Calculations on a neutral Pt vacancy (site 3 of 4) in Pt9AlSn2 in P4/mmm (24-atom cell) with DFT-PBEsol yield a density of electronic states g(E) within roughly 0.4 eV on either side of the Fermi level of 0.438 states/eV per atom.
Calculations on neutral interstitial Sn in ZrSnS4 in C2/m (36-atom cell) with r²SCAN+D3(BJ) yield a theoretical widest gap in the density of states around EF of 0.252 eV and a theoretical highest occupied to lowest unoccupied eigenvalue gap of 0.000 eV.
Calculations on a neutral N vacancy (site 2 of 3) in ZrNb2N3 in P-6m2 (48-atom cell) with HSE12s yield a density of electronic states g(E) within roughly 0.4 eV on either side of the Fermi level of 0.301 states/eV per atom.
Calculations on Ni substituting for Zn (next to 7 Ag, 2 Au and 3 Zn) in Au2Ag5Zn4 in C2/m (1 in 12) with DFT-HSE06 yield a substitutional energy of 0.71 eV.
With DFT-PBEsol, we obtain for the (001) surface of Te in Pm-3m (9.5 Å film) a surface energy γ of 0.23 J m-2.
Calculations on Fe3Co3NiPt in C2/m with N12 yield a density of electronic states g(E) within roughly 0.4 eV on either side of the Fermi level of 1.114 states/eV per atom, a spin polarization near the Fermi level of -35.21 %, a maximum local spin moment of 2.565 μ_B and a ΔH_mix relative to Fe3Co3Ni2 (Fmmm) and Fe3Co3Pt2 (Fmmm) of 13.54 meV atom⁻¹.
With rev-vdW-DF2, we obtain for a (001) film of MgHf4N5 (about 9 Å thick ({100} on the underlying cubic axes), with Zn for the outermost Mg) an E_vac − EF of 2.27 eV.
Calculations on Y2Rh2In in Immm with DFT-PBEsol yield an incompressibility of 112 GPa.
Calculations on a substitutional Ge impurity at the N site (site 5 of 7) in In6AlN7 in R3m (14.3% Ge) with DFT-r2SCAN yield a cell parameter a of 3.499 Å, a cell length c of 64.00 Å, an average distance from the impurity site to the 4 nearest atoms of 2.648 Å and a per-atom volume change ΔV/V0 of 8.800 %.
With rMS-RPBEl, we obtain for the (11-20) surface of ScIn3GaN5 in R3m (5.2 Å film) (remark: doubtful: it includes the strain energy of another functional's geometry) a surface energy γ of 1.30 J m-2.
With WC, we obtain for LaLuCu2O6 in R32 (remark: doubtful: it includes the strain energy of another functional's geometry) a ΔH_mix relative to LaCuO3 (R-3c) and LuCuO3 (R-3c) of 15.65 meV atom⁻¹.
With r²SCAN-L, we obtain for a (110) film of Zr2TiCu (about 11 Å thick, with Au for the outermost Cu) a density of electronic states g(E) within roughly 0.2 eV on either side of the Fermi level of 1.120 states/eV per atom.